DFT results

With revTPSS, we obtain for HfTiSi2 (space group #26) (-3% uniaxial strain along [010], other dimensions held) a density of electronic states g(E) within roughly 0.2 eV on either side of the Fermi level of 0.243 states/eV per atom.
With LDA, we obtain for SnGe3 (space group #160) (-0.5% uniaxial strain along [11-20]) a density of electronic states g(E) within roughly 0.2 eV on either side of the Fermi level of 0.040 states/eV per atom, an energy difference ΔE with respect to the unstrained lattice of 0.204 meV atom⁻¹ and a σ_uniaxial (tensile > 0) of -0.519 GPa.
With GGA-PBEsol, we obtain for Mo2RhCoAl4 (space group #166) (at 12 GPa) a density of electronic states g(E) within roughly 0.2 eV on either side of the Fermi level of 1.186 states/eV per atom and a maximum site-projected spin moment of 0.911 Bohr magnetons.
Calculations on CuZnO2 (space group #115) (+1% biaxial strain in the (001) plane) with GGA-PBE yield a density of electronic states g(E) within roughly 0.2 eV on either side of the Fermi level of 0.661 states/eV per atom.